Calculated properties

NaSbSSe (No. 160), fixed NaIrSSe cell; DD-r²SCANH; calculated band gap: 1.2 eV
InGaSe2Te (No. 8), -2.25% (001) biaxial strain; r²SCAN+D3(BJ); energy relative to the unstrained cell: 10.25 meV/atom; mean in-plane stress, positive in tension: -2.690 GPa